Calculated properties

crystal	case	theory	remark	result
CH3 adsorbed on the Cl-precovered (8.0 nm⁻²), Si-terminated (112) surface of tetragonal WSi2	1.24 nm² cell	rev-vdW-DF2	the surface itself rearranges; the layer rearranges into a lower form than its reference; the layer has a lower arrangement that the search missed; may include a further rebuilding of the surface	shortest C–Si bond length between adsorbate and surface 1.88 Å; length of the C–H bond in the adsorbed state 1.10 Å
CH3 adsorbed on Si-terminated tetragonal MoSi2(112) precovered with 4.0 N(CH3)2 per nm²	1.24 nm² cell	rev-vdW-DF2	-	shortest C–Si bond length between adsorbate and surface 1.91 Å; length of the C–H bond in the adsorbed state 1.10 Å
CH3N(CH2)CHCH adsorbed on CoSi2(110) exposing both Co and Si atoms	-	rev-vdW-DF2	-	shortest C–Si bond length between adsorbate and surface 1.88 Å; shortest C–Co bond length between adsorbate and surface 2.03 Å; shortest N–Si bond length between adsorbate and surface 1.93 Å; C–C bond length in the adsorbate 1.44 Å; largest C-N bond length inside the adsorbate 1.51 Å
Ni(EtCp)2 adsorbed on Ni/Si-terminated NiSi(111) precovered with 5.2 Cl per nm²	1.54 nm² cell	rev-vdW-DF2	the layer rearranges into a higher form than its reference, and a lower one may exist; the search may have missed a lower arrangement of the layer	shortest C–Si bond length between adsorbate and surface 1.96 Å; longest carbon-carbon bond length in the adsorbate 1.55 Å; largest Ni-C bond length inside the adsorbate 2.14 Å